Computed values

NbZrInC [P-3m1] / r2SCAN+SOC / density of states within about 0.2 eV of the Fermi level: 0.313 states/eV per atom